Cd6S5Te in R3 was studied in r2SCANh, where its calculated bandgap energy equals 1.94 eV.

GaAlPd2Mg6 in Pmm2 (+1% uniaxial strain along [010]) was studied in HSE12s, where its calculated bandgap energy equals 0.00 eV.